{"compound": "rhombohedral SrZrP2", "space_group": "R-3m", "method": "DFT (r2SCAN)", "Λ at κ_cum/κL = 0.5 (r2SCAN phonon BTE, 300 K) [nm]": 28.4, "proportion of heat-carrying phonon scattering due to four-phonon interactions in an r2SCAN BTE calculation at room temperature [%]": 6.2, "κL(isotopically pure)/κL(natural) − 1 (r2SCAN, 300 K) [%]": 2.4}
{"compound": "orthorhombic chromium(II) orthosilicate (Cr2SiO4)", "space_group": "Fddd", "method": "r2SCAN+rVV10", "Λ at κ_cum/κL = 0.5 (r2SCAN phonon BTE, 300 K) [nm]": 55.0, "proportion of heat-carrying phonon scattering due to four-phonon interactions in an r2SCAN BTE calculation at room temperature [%]": 8.2}
{"compound": "rhombohedral Gd3YO6", "space_group": "R-3", "method": "DFT (r2SCAN)", "Λ at κ_cum/κL = 0.5 (r2SCAN phonon BTE, 300 K) [nm]": 111.5, "proportion of heat-carrying phonon scattering due to four-phonon interactions in an r2SCAN BTE calculation at room temperature [%]": 2.6}
{"compound": "HgGaSbTe", "space_group": "R3m", "method": "DFT (r2SCAN)", "Λ at κ_cum/κL = 0.5 (r2SCAN phonon BTE, 300 K) [nm]": 15.5, "proportion of heat-carrying phonon scattering due to four-phonon interactions in an r2SCAN BTE calculation at room temperature [%]": 28.6}